- bare Ru(0001), bis(cyclopentadienyl)ruthenium adsorbed on a full inhibitor layer of aniline (bound by aniline → C6H6N* + ½ H2; 1.9 per nm²), 1.57 nm² cell, gas at 10 Pa: transition-state theory on optB88-vdW//r²SCAN+rVV10 (remark: not checked against measurements; with estimated vibrations) base-10 logarithm of the equilibrium fractional coverage of the intact adsorbate at 250 °C, without reactions -3.9